Computed values

* cubic iridium (Ir) (Fm-3m), Sn impurity on the (111) surface, unreconstructed, with the B step (close-packed, with a triangular microfacet), on the vicinal (332) surface with terraces 12.5 Å wide, one Sn per 8.1 Å of step, relative to Sn in place of a top-layer Ir atom in the terrace's middle: r²SCAN+rVV10 on rescaled PBEsol geometries (remark: not checked against measurements) site energy for substitution of a step-edge Ir atom -0.84 eV, site energy for substitution of a top-layer Ir atom at the foot of the step 1.30 eV, site energy as a step-attached adatom (extra Ir atom referenced to the bulk) -0.75 eV, energy of the terrace adatom site, with the extra Ir atom at its bulk chemical potential -0.06 eV
* tetragonal ordered In0.5Al0.5P (P-4m2), Mo_i defect: hybrid DFT (HSE06) (remark: a lower state may be missing; less sure for a partly filled d or f shell; a charge may not be stable; this method missed its lab check) E(+2/+3) - E_VBM 0.06 eV, E_CBM - E(+2/+3) 2.21 eV
* vitreous As2Se3, reaction Se-Se + H2 → Se-H + H-Se of one molecule with one Se-Se bond, at one 2.36 Å bond picked as typical, with the attacked Se bonded to 1 Se and 1 As, and the leaving Se to 1 Se and 1 As at an angle of 97° to the bond: r²SCAN+rVV10 (remark: this method missed its lab check on reaction energies; a learned potential made the glass) ΔE_r with respect to the isolated gas molecule and the empty glass host (exothermic if < 0) 0.13 eV
* gallium nitride (GaN), Cd_Ga-Zn_Ga associate, charge 0, spin 1, about C1 symmetry, nucleus: Ga with 4 N at 1.93 to 1.95 Å, 1.93 Å from the atom with the most spin, mean of 2 alike: hybrid DFT (HSE06) (remark: the isotropic part lacks core polarization) ⁶⁹Ga principal hyperfine coupling constant (smallest in magnitude) -43.0 MHz, intermediate-magnitude principal value of the ⁶⁹Ga hyperfine tensor -44.4 MHz, principal value of A(⁶⁹Ga) with the greatest magnitude -46.1 MHz
* amorphous Ta2O5 with 4.7 OH per nm², reaction O-Ti(NMe2)3* + H2O → O-Ti(NMe2)2(OH)* + HNMe2 (co-reactant's ligand exchange; following O-H* + Ti(NMe2)4 → O-Ti(NMe2)3* + HNMe2; the grafted Ti is bonded to two O and one OH of the surface), 1.27 nm² cell: RPBE//r²SCAN+rVV10 (remark: not checked against measurements; one patch of a glass that a learned potential made) E_ads of the unreacted molecule (negative = bound) -0.43 eV, reaction energy at the most stable site found, from separated reactants to separated products -1.23 eV
* reaction NiCp(NO)* → Ni(cyclo[CCHCHCHCH])(NO)* + H* on Ni/Si-terminated NiSi(111) precovered with 2.6 Si per nm², 1.16 nm² cell: optB88-vdW//rev-vdW-DF2 (remark: the same calculation in rev-vdW-DF2 missed its lab check on clean surfaces' barriers) E_TS relative to the gas-phase reactant -0.63 eV
* bixbyite scandium oxide, Ni_i defect: DD-RSH-CAM (remark: a lower state may be missing; this method missed its lab check on levels) PL FWHM (300 K, hole capture, initial charge +1) 0.78 eV
* bare NiAl(110), ordered monolayer of the phosphonic acid C2H7O3P (R-PO(OH)2 → RPO3H* + ½ H2, R = ethyl): BEEF-vdW on rev-vdW-DF2 geometries (remark: not checked against measurements; a small difference, which magnifies errors) ΔE_rxn per additional molecule for a coverage change from 3.46 to 4.33 nm⁻² (exothermic if negative) -2.4 eV
* a free-standing (101) film of 8 cation layers cut from polar orthorhombic (Pca21) Hf0.5Zr0.5O2, polar axis c, Hf and Zr in alternate planes, with 3 H2O taken up on each face per 37 Å² cell: PBEsol on r²SCAN+rVV10 geometries (remark: not checked against measurements; it may have no barrier to the lower form; sensitive to the arrangement of H; only metastable) vacuum level difference between the polar faces (positive minus negative) -2.37 eV
* amorphous In-Ga-Zn oxide (In:Ga:Zn = 3:2:1), O atom (bonded to 1 In and 2 Zn; 3.36 Å from the defect) at interstitial H (charge +1; as a hydroxyl; nearest metals Zn at 2.4 Å, In at 2.6 Å, Zn at 2.8 Å, Ga at 3.2 Å and Ga at 3.4 Å): DFT (r2SCAN) (remark: such values missed their lab check; a learned potential made the glass) NQCC C_Q for ¹⁷O 3.35 MHz, asymmetry parameter η of the electric field gradient tensor 0.77
* gas-phase reaction Ta(CH3O)Br4 + CH3OH → Ta(CH3O)2Br3 + HBr: PW6B95-D3(BJ)//ωB97X-D3(BJ) (remark: the same calculation in ωB97M-V missed its lab check on activation energies) H(TS) − H(separated reactants) at 298 K on the singlet (S = 0) surface -8.5 kJ mol⁻¹
* V_O near the HfSiO4/Si(001) interface, 0.8 Å into the amorphous HfSiO4 from interface 1, the upper (001) face of Si against HfSiO4, at a site bonded to 2 Si: hybrid DFT (HSE06) (remark: one site in one model; one charge is only metastable; a nearby site is lower; a lower state of another sort isn't counted; this method missed its lab check) energy of the +1/0 charge transition level above the valence-band maximum of silicon -0.60 eV, CTL (+1/0) depth below the Si CBM 1.73 eV, E_t − E_v (+1/0), a-HfSiO4 2.18 eV, (+1/0) charge transition level below the CBM of amorphous HfSiO4 3.72 eV
* Al(CH3CH(CH2)CH3)3 adsorbed on Al-terminated RuAl(100) precovered with 22.3 Ru per nm², 1.61 nm² cell: rev-vdW-DF2 (remark: a bond is so stretched that an adsorbate may be little more than its pieces; an adsorbed state may be short-lived; it may split as it lands; the search may have missed a lower arrangement of the layer) smallest bond length between Al of the adsorbate and Ru of the surface 2.59 angstrom, smallest bond length between C of the adsorbate and Ru of the surface 2.16 angstrom, smallest bond length between H of the adsorbate and Ru of the surface 1.91 angstrom, max. Al-C bond length (adsorbate) 2.38 angstrom, d_max(C-C) within the adsorbate 1.55 angstrom, max. C-H bond length (adsorbate) 1.16 angstrom
* a-In–Ga–Zn–O with cation ratio In:Ga:Zn = 1:3:6, O atom (of a hydroxyl; neighbours Zn at 1.96 Å (which has 4 O), Zn at 2.00 Å (4 O), Zn at 2.21 Å (4 O); H at 0.979 Å; 0.98 Å from the defect) at interstitial H (charge +1; as a hydroxyl; nearest metals Zn at 2.4 Å, Zn at 2.4 Å, Zn at 2.6 Å, Ga at 2.8 Å and Zn at 2.8 Å), 1 eV broadening, energy scale calibrated to ZnO's measured peak: r²SCAN with a full core hole (remark: such values missed their lab check; a learned potential made the glass; includes a lasting rearrangement of the glass) E_onset (O K-edge, σ = 0.25 Mb) 534.10 eV, absorption-weighted mean photon energy ⟨E⟩ at the O K edge from 528 to 548 eV 539.35 eV, position of the only O K-edge absorption peak 537.0 eV
* amorphous In-Ga oxide (In:Ga = 1:2), O atom (bonded to 3 In and 1 Ga; 3.06 Å from the defect) at interstitial H (charge +1; as a hydroxyl; nearest metals Ga at 2.5 Å, In at 2.6 Å, Ga at 2.7 Å, Ga at 2.8 Å and In at 3.2 Å): LAK on r²SCAN geometries (remark: such values missed their lab check; a learned potential made the glass) NQCC C_Q for ¹⁷O 1.52 MHz
* Ga-Zn-O in the amorphous phase (Ga:Zn at. ratio 2:1), O atom (of a hydroxyl; neighbours Ga at 1.89 Å (which has 4 O), Ga at 2.14 Å (5 O); H at 0.979 Å; 0.98 Å from the defect) at interstitial H (charge +1; as a hydroxyl; nearest metals Ga at 2.3 Å, Ga at 2.6 Å, Ga at 2.7 Å, Ga at 3.1 Å and Ga at 3.3 Å): HSE06 on r²SCAN geometries (remark: such values missed their lab check; a learned potential made the glass; includes a lasting rearrangement of the glass; the sign means little, as η is near 1) NQCC C_Q for ¹⁷O 6.33 MHz, asymmetry parameter η of the electric field gradient tensor 0.84
* bare Pt(111) surface, ordered monolayer of the phosphonic acid C8H19O3P (R-PO(OH)2 → RPO3* + H2, R = octyl), 4.28 molecules per nm², 2 per cell: rev-vdW-DF2 (remark: not checked against measurements) ΔE_rxn per molecule (vs uncoated surface + gas, negative if favourable) -0.44 eV, area-normalized reaction energy with respect to the uncoated substrate and the vapor (negative values favorable) -1.9 eV/nm², φ (uncoated substrate) 5.99 eV
* zinc oxide (ZnO), Li_Zn-Mg_Zn associate, charge 0, spin 1/2, about Cs symmetry, nucleus: Zn with 4 O at 1.94 to 2.01 Å, 2.01 Å from the atom with the most spin, mean of 2 alike: r²SCAN on HSE06 geometries quadrupole coupling constant of ⁶⁷Zn 11.6 MHz, ∫(ρ↑ − ρ↓) dV over the atom's Voronoi cell 0.012 electrons
* wurtzite Al0.67Sc0.33N(0001) film sandwiched between two Mo(110) electrodes under short-circuit boundary conditions, 8 cation planes thick, ordered alloy with zigzag chains of the rarer cation, bcc Mo strained to fit the film, single domain, with Ti in place of the metal of the electrode's first plane at its top interface, polarized toward the top interface: RPBE on r²SCAN+rVV10 geometries (remark: the same calculation in HSE06 missed its lab check; an interface reacted) n-type SBH (polarization away from the interface) 0.92 eV, E_C − E_F at the interface that the polarisation points towards 0.74 eV, depth of the valence-band maximum below the electrode Fermi level (P away from the interface) 2.03 eV, depth of the valence-band maximum below the electrode Fermi level (P toward the interface) 2.21 eV
* β-Ga2O3 (C2/m), C on O's site next to Ge on Ga's site, charge 0, spin 1/2, on the Ga site with 4 O at a mean 1.84 Å and the O site with 3 Ga at a mean 1.87 Å, about C1 symmetry, nucleus: O with 1 Ge at 1.81 Å and 3 Ga at 2.03 to 2.22 Å, 2.96 Å from the atom with the most spin: hybrid DFT (HSE06) a_iso(¹⁷O) -6.50 MHz, A_dip(¹⁷O) (A∥ = A_iso + 2A_dip) -1.94 MHz, ¹⁷O quadrupolar coupling constant C_Q -4.48 MHz, η_Q 0.23, ∫(ρ↑ − ρ↓) dV over the atom's Voronoi cell 0.010 electrons, s contribution to the site's PAW-sphere spin magnetisation 0.001 electrons
* H-terminated Si0.5Ge0.5(100)-(2×1) with one H per dimer atom, reaction Si-H* + ZrCp(NMe2)3 → Si-Zr(C5H5)(NMe2)2* + HNMe2 (ligand exchange on a hydrogen-ended surface), 1.22 nm² cell: HSE06-D3(BJ)//r²SCAN+rVV10 (remark: not checked against measurements; one random arrangement of the alloy) E_ads of the unreacted molecule (negative = bound) -0.81 eV, E_rxn (separated products vs. separated reactants) -0.61 eV, energy change from separated reactants to products still adsorbed on the surface -0.99 eV, energy cost of desorbing the gaseous product from the surface 0.38 eV
* In-Zn-O in the amorphous phase (In:Zn at. ratio 1:2), Zn atom (bonded to 3 O; to 4 O without the defect; 1.83 Å from the defect) at an O vacancy holding one H (charge -1; as H on metal; the missing O was bonded to 4 Zn; nearest metals Zn at 1.6 Å, Zn at 1.6 Å, Zn at 1.8 Å, Zn at 2.1 Å and Zn at 3.3 Å): HSE06 on r²SCAN geometries (remark: such values missed their lab check; a learned potential made the glass; it may ionize in a larger cell; metals trap two of the electrons, and in HSE06 such forms are almost never as stable as charge +1) ⁶⁷Zn NQCC (C_Q) -17.2 MHz
* zb-GaN:Sr,Zr with Sr on 4.17% and Zr on 4.17% of cation sites, stress-free, one quasi-random Ga44Sr2Zr2N48 cell: r²SCAN+rVV10 (remark: not checked against measurements) a-axis lattice parameter 4.551 angstrom
* clean monoclinic WO3(001) surface, etch step CF4(g) → CF3 (on 1 O) + F (on 1 W) (CF4 breaking its C-F bond), 1.08 nm² cell: HSE06-D3(BJ)//r²SCAN+rVV10 (remark: not checked against measurements) adsorption energy E_ads prior to reaction, with negative values for exothermic adsorption -0.25 eV, reaction energy relative to the separated reactants -0.01 eV